reaction NiCp(NO)* + H* → Ni(NO)* + CpH* on Ni-terminated δ-Ni2Si(100) (axes b < a < c) | harmonic transition-state theory on RPBE//rev-vdW-DF2 (remark: the saddle is only one stage's, and another may be higher; DFT didn't follow the whole path) | lg(k_f/s⁻¹) at 200 °C, site-normalised, unit coverages: 6.2 | lg(k_f/s⁻¹) at 300 °C, site-normalised, unit coverages: 7.4 | lg(k_f/s⁻¹) at 400 °C, site-normalised, unit coverages: 8.1 | log10 of the reverse rate coefficient in s⁻¹ per surface site at 300 °C, for unit coverages of the reacting species: 4.5
the reaction SiHCl3* → SiCl3* + H* on Si-terminated tetragonal MoSi2(112) | harmonic transition-state theory on r2SCAN+rVV10//rev-vdW-DF2 (remark: the same calculation in rev-vdW-DF2 missed its lab check on barriers) | log10(k_f/s⁻¹) at 200 °C: 6.3 | log10(k_f/s⁻¹) at 300 °C: 7.3 | log10(k_f/s⁻¹) at 400 °C: 8.0 | log10 of the reverse rate coefficient in s⁻¹ per surface site at 300 °C, for unit coverages of the reacting species: -4.2 | log10 of the reaction probability per gas-surface collision at 300 °C: -5.4
the reaction Mo((CH3)3CN)* → Mo* + (CH3)3CN* on Mo(321) | harmonic transition-state theory on r2SCAN+rVV10//rev-vdW-DF2 (remark: the same calculation in rev-vdW-DF2 missed its lab check on barriers) | log10(k_f/s⁻¹) at 200 °C: 5.1 | log10(k_f/s⁻¹) at 300 °C: 6.4 | log10(k_f/s⁻¹) at 400 °C: 7.4 | log10 of the reverse rate coefficient in s⁻¹ per surface site at 300 °C, for unit coverages of the reacting species: 7.3
reaction AlH2(dmap)* → AlH(dmap)* + H* on Al/Ni-terminated NiAl(110), dmap: 1-dimethylamino-2-propoxide | harmonic transition-state theory on optB88-vdW//rev-vdW-DF2 (remark: the same calculation in rev-vdW-DF2 missed its lab check on barriers) | log10(k_f/s⁻¹) at 200 °C: 10.8 | log10(k_f/s⁻¹) at 300 °C: 11.1 | log10(k_f/s⁻¹) at 400 °C: 11.3 | log10 of the reverse rate coefficient in s⁻¹ per surface site at 300 °C, for unit coverages of the reacting species: 9.4 | log10 of the reaction probability per gas-surface collision at 300 °C: 0.0
H-transfer step from adsorbed CH3 to the Ru(10-11) surface, CH3* → CH2* + H* | harmonic transition-state theory on rev-vdW-DF2 (remark: this method missed its lab check on barriers) | log10(k_f/s⁻¹) at 200 °C: 9.5 | log10(k_f/s⁻¹) at 300 °C: 10.1 | log10(k_f/s⁻¹) at 400 °C: 10.5 | log10 of the reverse rate coefficient in s⁻¹ per surface site at 300 °C, for unit coverages of the reacting species: 6.9
O-transfer step from adsorbed OSiO to the Rh(111) surface, OSiO* → SiO* + O* | harmonic transition-state theory on RPBE//rev-vdW-DF2 | log10(k_f/s⁻¹) at 200 °C: 7.6 | log10(k_f/s⁻¹) at 300 °C: 8.6 | log10(k_f/s⁻¹) at 400 °C: 9.3 | log10 of the reverse rate coefficient in s⁻¹ per surface site at 300 °C, for unit coverages of the reacting species: 6.5
H-transfer step from adsorbed CH2NH to the Ir(111) surface, CH2NH* → CHNH* + H* | harmonic transition-state theory on rev-vdW-DF2 (remark: this method missed its lab check on barriers; the saddle has no imaginary mode on a rigid slab) | log10(k_f/s⁻¹) at 200 °C: 7.1 | log10(k_f/s⁻¹) at 300 °C: 8.3 | log10(k_f/s⁻¹) at 400 °C: 9.1 | log10 of the reverse rate coefficient in s⁻¹ per surface site at 300 °C, for unit coverages of the reacting species: 4.9 | log10 of the reaction probability per gas-surface collision at 300 °C: 0.0
Si3H8(ads) → SiH3SiH2SiH2(ads) + H(ads) on Si-terminated Mo3Si(110) | harmonic transition-state theory on r2SCAN+rVV10//rev-vdW-DF2 (remark: the same calculation in rev-vdW-DF2 missed its lab check on barriers; it probably has a faster way to split) | log10(k_f/s⁻¹) at 200 °C: 11.6 | log10(k_f/s⁻¹) at 300 °C: 12.0 | log10(k_f/s⁻¹) at 400 °C: 12.2 | log10 of the reaction probability per gas-surface collision at 300 °C: 0.0
the reaction BC* → B* + C* on Si-terminated tetragonal WSi2(112) | harmonic transition-state theory on r2SCAN+rVV10//rev-vdW-DF2 (remark: the same calculation in rev-vdW-DF2 missed its lab check on barriers; the surface itself rearranges) | log10(k_f/s⁻¹) at 200 °C: -8.3 | log10(k_f/s⁻¹) at 300 °C: -4.5 | log10(k_f/s⁻¹) at 400 °C: -1.9
H-transfer step from adsorbed AlHF2 to the W(110) surface, AlHF2* → AlF2* + H* | harmonic transition-state theory on RPBE//rev-vdW-DF2 | log10(k_f/s⁻¹) at 200 °C: 13.0 | log10(k_f/s⁻¹) at 300 °C: 13.1 | log10(k_f/s⁻¹) at 400 °C: 13.1 | log10 of the reverse rate coefficient in s⁻¹ per surface site at 300 °C, for unit coverages of the reacting species: 12.1 | log10 of the reaction probability per gas-surface collision at 300 °C: 0.0
TiCl4_ads → TiCl3_ads + Cl_ads on silicon-terminated TiSi2(111) with the C54 structure | harmonic transition-state theory on r2SCAN+rVV10//rev-vdW-DF2 (remark: the same calculation in rev-vdW-DF2 missed its lab check on barriers) | log10(k_f/s⁻¹) at 200 °C: 10.2 | log10(k_f/s⁻¹) at 300 °C: 10.6 | log10(k_f/s⁻¹) at 400 °C: 10.9 | log10 of the reverse rate coefficient in s⁻¹ per surface site at 300 °C, for unit coverages of the reacting species: 9.4 | log10 of the reaction probability per gas-surface collision at 300 °C: -0.1
conversion of Ru(CH3NC(CH3)NCH2) to Ru plus CH3NC(CH3)NCH2 (all adsorbed) on a RuAl(100) slab terminated by Al atoms | harmonic transition-state theory on r2SCAN+rVV10//rev-vdW-DF2 (remark: the same calculation in rev-vdW-DF2 missed its lab check on barriers) | log10(k_f/s⁻¹) at 200 °C: -3.6 | log10(k_f/s⁻¹) at 300 °C: -0.6 | log10(k_f/s⁻¹) at 400 °C: 1.5 | log10 of the reverse rate coefficient in s⁻¹ per surface site at 300 °C, for unit coverages of the reacting species: 2.2
reaction Co(EtCp)* → Co* + (EtCp)* on Si-terminated CoSi2(111) | harmonic transition-state theory on rev-vdW-DF2 (remark: this method missed its lab check on barriers; no saddle was found on the path) | log10(k_f/s⁻¹) at 200 °C: -2.2 | log10(k_f/s⁻¹) at 300 °C: 0.7 | log10(k_f/s⁻¹) at 400 °C: 2.7 | log10 of the reverse rate coefficient in s⁻¹ per surface site at 300 °C, for unit coverages of the reacting species: 9.7
decomposition of surface-bound CH2NH to surface-bound CH2 and NH on aluminum-terminated Al3Ti(110) | harmonic transition-state theory on r2SCAN+rVV10//rev-vdW-DF2 (remark: the same calculation in rev-vdW-DF2 missed its lab check on barriers) | log10(k_f/s⁻¹) at 200 °C: 4.2 | log10(k_f/s⁻¹) at 300 °C: 5.8 | log10(k_f/s⁻¹) at 400 °C: 7.0 | log10 of the reverse rate coefficient in s⁻¹ per surface site at 300 °C, for unit coverages of the reacting species: -6.1 | log10 of the reaction probability per gas-surface collision at 300 °C: 0.0